Calculated properties

According to SCAN, ScRh2Si2 (I4/mmm) has a calculated band gap of 0.00 eV.
According to PBEsol, Mg3Zn5S5Te3 (P3m1) has a formation energy of -0.80 eV/atom.